Simulation summary

According to SevenNet-0 (machine-learned potential), the neutral point defect Va_Mg in MgAgSn [I4/mmm, tetragonal] (30-atom supercell, referenced to the pure elements) has a defect formation energy of 0.74 eV.
According to MACE-MPA-0 (machine-learned potential), the neutral point defect Va_Ge (next to 5 Ge, 3 Mo and 2 Ti) in TiMoGe4 [C2/m, monoclinic] (36-atom supercell, referenced to the pure elements) has a defect formation energy of 1.05 eV.
At the HSE06 hybrid DFT level, the neutral point defect Va_Pd in Pd2AuZn6 [P-62m, hexagonal] (27-atom supercell, referenced to the pure elements) (remark: doubtful: it includes the strain energy of another functional's geometry) shows a defect formation energy of 1.88 eV.
At the PBEsol+D3(BJ) level, the neutral point defect Va_As (site 7 of 7) in InAl7As7Sb [Cm, monoclinic] (48-atom supercell, referenced to the pure elements) (remark: doubtful: it includes the strain energy of another functional's geometry) shows a defect formation energy of 4.04 eV.
According to DFT (PBEsol), a neutral S vacancy in NaMgSO4F [C2/c] (32-atom cell, from the pure elements) has a defect formation energy of 14.42 eV.
At the r²SCAN+D3(BJ)-ATM level, the neutral point defect Va_Cu in CuIrGeS4 [Imma, orthorhombic] (28-atom supercell, referenced to the pure elements) shows a defect formation energy of 1.27 eV.
According to DFT (PBEsol), the neutral point defect Fe_S in α-iron(II) sulfate (36-atom supercell, referenced to the pure elements) (remark: doubtful: it relaxed to a cell whose proportions differ from the given one's by over 8%) has a defect formation energy of -0.43 eV.
At the r2SCAN meta-GGA level, the neutral point defect N_i in IrCu2Al3 [P4/mmm, tetragonal] (24-atom supercell, referenced to the pure elements) shows a defect formation energy of 0.81 eV.
At the HSE06 hybrid DFT level, the neutral point defect Ga_Sb in Hf3Ti7Ga3Sb3 [P-62m, hexagonal] (32-atom supercell, referenced to the pure elements) (remark: doubtful: it includes the strain energy of another functional's geometry) shows a defect formation energy of 0.34 eV.
According to DFT (PBEsol), the neutral point defect Si_Ge (site 4 of 7) in SiGe [P1, triclinic] (Si-rich case, periodic cell with 28 atoms) has a defect formation energy of 0.04 eV.
According to DFT (PBEsol), the neutral point defect Va_O (site 3 of 6) in Cd3InAlO6 [R3m, rhombohedral] (33-atom supercell, referenced to the pure elements) has a defect formation energy of 2.39 eV.
According to r2SCAN meta-GGA, the neutral point defect Ag_i in Pd2AgSn [P4/mmm, tetragonal] (32-atom supercell, referenced to the pure elements) (remark: doubtful: a label or description may not fit the structure that was computed) has a defect formation energy of 2.96 eV.
According to SevenNet-0 (machine-learned potential), the neutral point defect Sn_Pd in Ca2RhPdSn4 [Amm2, orthorhombic] (32-atom supercell, referenced to the pure elements) (remark: doubtful: it relaxed to a cell whose proportions differ from the given one's by over 8%) has a defect formation energy of 1.38 eV.
At the DFT (PBEsol) level, the neutral point defect Va_Pd (site 1 of 5) in La3TiPd12 [P4/mmm, tetragonal] (32-atom supercell, referenced to the pure elements) shows a defect formation energy of 1.41 eV.
According to r2SCAN meta-GGA, the neutral point defect Va_Ge in Zr3CuAl3Ge2 [P-62m, hexagonal] (27-atom supercell, referenced to the pure elements) has a defect formation energy of 2.95 eV.
At the r²SCAN+D3(BJ) level, the neutral point defect Sb_Sr in Sr2ScSbO6 [I4/m, tetragonal] (30-atom supercell, referenced to the pure elements) shows a defect formation energy of 7.26 eV.